[r2SCAN] CsCrTe2 [P63/mmc]: density = 5.56 g/cm^3, decomposition energy ΔE_d (compound minus competing phases) = -5 meV atom⁻¹, cohesive energy = 2.97 eV per atom
[PBE] LaPt₂Si₂ (lanthanum platinum silicide) [No. 129]: density = 10.50 g/cm^3, cohesive energy = 6.00 eV per atom, density of states at the Fermi level = 0.55 per eV per atom
[r2SCAN] Zr3Pt3Al2 [P63/mcm]: density = 10.54 g/cm^3, decomposition energy ΔE_d (compound minus competing phases) = 69 meV atom⁻¹, cohesive energy = 6.25 eV per atom, density of states at the Fermi level = 0.58 per eV per atom
[r2SCAN] Ca-Bi compound Ca₂Bi [No. 139]: density = 4.84 g/cm^3, decomposition energy ΔE_d (compound minus competing phases) = -6 meV atom⁻¹, cohesive energy = 3.08 eV per atom
[r2SCAN] SrMg₂As₂ (strontium magnesium arsenide) [No. 164]: density = 3.80 g/cm^3, decomposition energy ΔE_d (compound minus competing phases) = -125 meV atom⁻¹, cohesive energy = 3.35 eV per atom
[r2SCAN] double perovskite Ba2ScTaO6 [Fm-3m]: density = 7.09 g/cm^3, decomposition energy ΔE_d (compound minus competing phases) = -104 meV atom⁻¹, cohesive energy = 6.79 eV per atom
[PBE] LuMn6Ge6 [P6/mmm]: density = 8.35 g/cm^3, decomposition energy ΔE_d (compound minus competing phases) = -62 meV atom⁻¹, cohesive energy = 4.14 eV per atom, density of states at the Fermi level = 0.29 per eV per atom
[r2SCAN] CdPd₃O₄ (cadmium palladium oxide) [No. 223]: density = 8.62 g/cm^3, decomposition energy ΔE_d (compound minus competing phases) = -1 meV atom⁻¹, cohesive energy = 3.85 eV per atom, density of states at the Fermi level = 0.14 per eV per atom
[r2SCAN] NbSbO4 [Cc]: density = 5.62 g/cm^3, decomposition energy ΔE_d (compound minus competing phases) = 5 meV atom⁻¹, cohesive energy = 5.69 eV per atom [experiment: NbSbO4 (stibiocolumbite, Pna21): density = 5.728 g/cm³ (calculated from X-ray cell)]
[r2SCAN+rVV10] Ag2PbGeSe4 [I222]: density = 6.79 g/cm^3, decomposition energy ΔE_d (compound minus competing phases) = 21 meV atom⁻¹, cohesive energy = 3.36 eV per atom
[r2SCAN+rVV10] MgAl₂S₄ (magnesium aluminum sulfide) [No. 166]: density = 2.39 g/cm^3, decomposition energy ΔE_d (compound minus competing phases) = 38 meV atom⁻¹, cohesive energy = 4.46 eV per atom
[r2SCAN] Cs-Pb compound CsPb [No. 134]: density = 4.51 g/cm^3, cohesive energy = 1.97 eV per atom